{"formula": "La on Hf's site near the interface of monoclinic HfO2(001) on amorphous SiO2", "case": "0.9 Å into the monoclinic HfO2 from interface 2, at a site bonded to 7 O", "xc": "TASK", "remark": "one site in one model; shallow levels aren't counted", "stable charge with the Fermi level at the VBM of monoclinic HfO2 [e]": 1, "stable charge with the Fermi level at the CBM of monoclinic HfO2 [e]": -1}